Simulation summary

| Formula | Symmetry | Theory | Result |
|---|---|---|---|
| monoclinic Y2ScIn3Se6 | C2/m | DFT (r2SCAN) | avg. distance from Sc to its 6 NNs 2.754 Å; avg. distance from Y to its 6 NNs 2.867 Å |
| Y4ScInN6 | Pm | hybrid DFT (HSE06) | avg. distance from Sc to its 6 NNs 2.335 Å; avg. distance from Y to its 6 NNs 2.400 Å |
| monoclinic ScWN3 | P21/m | DFT (PBEsol) | avg. distance from Sc to its 6 NNs 2.217 Å |
| YScSeS | Cm | DFT (r2SCAN) | avg. distance from Sc to its 6 NNs 2.735 Å; avg. distance from Y to its 6 NNs 2.796 Å |